{"compound": "intermetallic Pt₁₂AgZn₃", "space_group": "P4/mmm", "system": "neutral Zn vacancy (VZn) (site 2 of 2), 32-atom supercell", "method": "DFT (r2SCAN)", "average DOS within approximately ±0.4 eV of the Fermi level [states/eV per atom]": 0.750}
{"compound": "intermetallic Ni₈AgCu₃Sn₄", "space_group": "P4/mmm", "method": "N12", "average DOS within approximately ±0.4 eV of the Fermi level [states/eV per atom]": 0.534}
{"compound": "Ti₂RhNiSb₂ (titanium rhodium nickel antimonide)", "space_group": "R3m", "system": "P atom occupying a Sb lattice site (PSb) (next to 3 Ni, 1 Rh and 6 Ti), 1 of 8 replaced", "method": "r2SCAN+rVV10", "remark": "doubtful: the cells may be in different spin or electronic states, so their differences needn't come from the stated change", "average DOS within approximately ±0.4 eV of the Fermi level [states/eV per atom]": 0.660}
{"compound": "intermetallic Ta₄Mo₂RuCo", "space_group": "R3̄m", "system": "neutral Ta vacancy (VTa) (next to 1 Co, 4 Mo and 3 Ru), 32-atom supercell", "method": "hybrid DFT (HSE06)", "average DOS within approximately ±0.4 eV of the Fermi level [states/eV per atom]": 0.449, "spin polarization near the Fermi level [%]": 5.88, "net μ_spin per cell [μB]": 4.706, "largest local spin magnetic moment μ_spin [μB]": 1.837}
{"compound": "UCu₂Si₂ (uranium copper silicide)", "space_group": "P4/nmm", "system": "neutral Cu vacancy (VCu) (4-fold site), 30-atom supercell", "method": "DFT-PBEsol", "average DOS within approximately ±0.4 eV of the Fermi level [states/eV per atom]": 1.398, "spin polarization near the Fermi level [%]": 69.18, "net μ_spin per cell [μB]": 12.38, "largest local spin magnetic moment μ_spin [μB]": 1.866}
{"compound": "Sr4Cu3Pd", "space_group": "Pm", "method": "DFT (r2SCAN)", "average DOS within approximately ±0.4 eV of the Fermi level [states/eV per atom]": 0.542}
{"compound": "TiMo₂NbC₄ (titanium molybdenum niobium carbide)", "space_group": "P1̄", "method": "DFT-PBEsol", "average DOS within approximately ±0.4 eV of the Fermi level [states/eV per atom]": 0.315}
{"compound": "RuB (ruthenium monoboride)", "space_group": "P6̄m2", "system": "W atom occupying a Ru lattice site (WRu), 1 of 18 replaced", "method": "hybrid DFT (HSE06)", "average DOS within approximately ±0.4 eV of the Fermi level [states/eV per atom]": 0.213}
{"compound": "intermetallic Pd₄Ag₅", "space_group": "I4/mmm", "method": "AM05", "remark": "doubtful", "average DOS within approximately ±0.4 eV of the Fermi level [states/eV per atom]": 0.612}
{"compound": "intermetallic Ta₅Mo₃", "space_group": "C2/m", "system": "Nb atom occupying a Ta lattice site (NbTa) (site 3 of 3), 1 of 15 replaced", "method": "DFT-PBEsol", "average DOS within approximately ±0.4 eV of the Fermi level [states/eV per atom]": 0.794}
{"compound": "D03 Fe₃Ga", "system": "Cu atom occupying a Fe lattice site (CuFe) (next to 8 Fe), 1 of 24 replaced", "method": "r2SCAN+rVV10", "average DOS within approximately ±0.4 eV of the Fermi level [states/eV per atom]": 0.733, "spin polarization near the Fermi level [%]": -54.66, "largest local spin magnetic moment μ_spin [μB]": 2.713}
{"compound": "intermetallic VFe₄Au", "space_group": "F4̄3m", "method": "DFT (r2SCAN)", "remark": "doubtful", "average DOS within approximately ±0.4 eV of the Fermi level [states/eV per atom]": 0.576, "spin polarization near the Fermi level [%]": -49.15, "largest local spin magnetic moment μ_spin [μB]": 2.685}
{"compound": "Pt₃Ge₂ (platinum germanide)", "space_group": "Cmcm", "system": "Sc atom occupying a Ge lattice site (ScGe) (7-fold site), 1 of 12 replaced", "method": "hybrid DFT (HSE06)", "average DOS within approximately ±0.4 eV of the Fermi level [states/eV per atom]": 0.292}
{"compound": "Ba₂Ir₂SnSi (barium iridium tin silicide)", "space_group": "P4mm", "system": "Ge atom occupying a Sn lattice site (GeSn), 1 of 4 replaced", "method": "hybrid DFT (HSE06)", "remark": "doubtful: it relaxed to a cell whose proportions differ from the given one's by over 8%", "average DOS within approximately ±0.4 eV of the Fermi level [states/eV per atom]": 0.499}
{"compound": "ordered La₄As₂.₅P₀.₅", "space_group": "I4̄", "system": "Zr atom occupying a La lattice site (ZrLa) (9-fold site), 1 of 16 replaced", "method": "DFT (r2SCAN)", "average DOS within approximately ±0.4 eV of the Fermi level [states/eV per atom]": 0.799}
{"compound": "HfCo₆Si₆ (hafnium cobalt silicide)", "space_group": "P6/mmm", "method": "DFT-PBEsol", "average DOS within approximately ±0.4 eV of the Fermi level [states/eV per atom]": 0.612}